{"compound": "reaction Mo((CH3)3CN)2(N(CH3)2)2* → Mo(CH3C(CH2)(CH3)N)((CH3)3CN)(N(CH3)2)2* + H* on Mo(110) precovered with 24.0 B per nm²", "system": "supercell area of 1.75 nm²", "method": "rev-vdW-DF2", "remark": "this method missed its lab check on clean surfaces' barriers; the barrier may be far too high, as the path may not begin at the reactant's lowest pose; the search may have missed a lower arrangement of the layer", "energy barrier for the surface reaction from the adsorbed initial state [eV]": 1.81}
{"compound": "dissociation of adsorbed SiH4 into adsorbed SiH3 and H on Cl-covered, Si-terminated tetragonal WSi2(112) (8.0 Cl nm⁻²)", "system": "supercell area of 1.24 nm²", "method": "optB88-vdW//rev-vdW-DF2", "remark": "the same calculation in rev-vdW-DF2 missed its lab check on clean surfaces' barriers; the surface itself rearranges; the layer rearranges into a lower form than its reference; the layer has a lower arrangement that the search missed; counts from the reactant's rearranged layer; may include a further rebuilding of the surface", "energy barrier for the surface reaction from the adsorbed initial state [eV]": 1.79}
{"compound": "F-transfer step from adsorbed CF2 to the Rh(100) surface, CF2* → CF* + F*", "method": "optB88-vdW//rev-vdW-DF2", "remark": "the same calculation in rev-vdW-DF2 missed its lab check", "energy barrier for the surface reaction from the adsorbed initial state [eV]": 0.30}
{"compound": "the reaction Al(C2H5)3* → Al(C2H5)2* + C2H5* on Al/Rh-terminated RhAl(110) precovered with 3.0 PF3 per nm²", "system": "1.01 nm² cell", "method": "rev-vdW-DF2", "remark": "this method missed its lab check on clean surfaces' barriers; a bond is so stretched that an adsorbate may be little more than its pieces; the layer rearranges into a higher form than its reference, and a lower one may exist; an adsorbed state may be short-lived; it may split as it lands", "energy barrier for the surface reaction from the adsorbed initial state [eV]": 0.22}